Calculations on monoclinic ordered In₀.₆Al₀.₂Ga₀.₂P (space group #8) with revPBE yield a hole eff. mass (directional harmonic avg.) of 0.422 m_0.